{"compound": "bare Cu(100) slab", "system": "recoil ejection of Cu from the surface, kick 25° from the outward normal at a random open azimuth to the Cu atom, which has 8 Cu-Cu bonds to the surface and is outermost, 1.01 nm² cell at 0 K, one trajectory after a recoil of 6.872 eV", "method": "r²SCAN molecular dynamics", "remark": "may be off, as the trajectory didn't conserve energy well", "kinetic energy of the Cu along the normal (at 12.98 fs) [eV]": 5.24, "kinetic energy of the Cu along the normal (at 25.57 fs) [eV]": 4.63, "kinetic energy of the Cu along the normal (at 38.93 fs) [eV]": 3.99, "kinetic energy of the Cu along the normal (at 55.57 fs) [eV]": 3.18, "kinetic energy of the Cu along the normal (at 73.52 fs) [eV]": 2.39, "kinetic energy of the Cu along the normal (at 92.99 fs) [eV]": 1.70}